First-principles data

Task: estimate the PBEsol result for PdPt5Si3 [Amm2].
Answer: N(E) within ~0.2 eV of EF 0.211 states/eV per atom, Hill-averaged shear modulus GH 49.38 GPa, Hill Young's modulus EH 138.2 GPa, νH 0.400, longitudinal sound speed in the polycrystalline material 4.426 km/s and vt (polycrystal) 1.808 km/s

Q: What does HSE06 give for MgO6Sr5 [C2/m]?
A: The calculated VBM–CBM gap is 4.9 eV.

Task: estimate the r2SCAN result for Bi3Ga5PSb [R3m].
Answer: ΔHf -0.1 eV/atom

Q: What does HSE06 give for AlBN2 [P3m1] (at 5 GPa)?
A: The calculated VBM–CBM gap is 5.6 eV.